First-principles data

Ru(0001) with O adatoms occupying 25% of the hcp hollow sites in a (2×2) array, reaction Hf(NMe2)4 → C8H23HfN4* + H* (by C-H scission, on the surface's metal atoms; Hf(NMe2)4 = tetrakis(dimethylamido)hafnium) at a full inhibitor layer of aniline (bound by aniline → C6H6N* + ½ H2; 4.0 per nm²), A = 1.76 nm², P = 10 Pa by transition-state theory on rev-vdW-DF2//r2SCAN+rVV10 (remark: not checked against measurements; a product has no bond to the surface, and might desorb; assumes that the H is carried off; with estimated vibrations) => log10(r_net / s⁻¹) per site at 150 °C, competing reactions neglected -18.2, log10(r_net / s⁻¹) per site at 250 °C, competing reactions neglected -15.8, log10(r_net / s⁻¹) per site at 350 °C, competing reactions neglected -14.1
(101) surface of α-cristobalite SiO₂ with 4.9 Si–H bonds per nm², tetrakis(ethylmethylamido)hafnium adsorbed, A = 1.63 nm², P = 10 Pa by transition-state theory on ωB97M-V//r2SCAN+rVV10 (remark: not checked against measurements) => log10 of the equilibrium fractional coverage of the molecular (non-dissociated) precursor state at 250 °C, ignoring its reactions -8.2